low-density a-InGaZnO4 (ρ = 4.75 g/cm³), O atom (bonded to 1 In and 3 Zn; 3.18 Å from the defect) at interstitial H (charge -1; as a hydroxyl; nearest metals In at 2.5 Å, Zn at 2.6 Å, In at 2.8 Å, Zn at 2.8 Å and Zn at 2.8 Å) / r²SCAN (remark: such values missed their lab check; a learned potential made the glass; metals trap two of the electrons, and in HSE06 such forms are almost never as stable as charge +1; includes a lasting rearrangement of the glass; the sign means little, as η is near 1) / ¹⁷O quadrupole coupling constant (C_Q): 2.96 MHz / electric field gradient asymmetry parameter: 0.92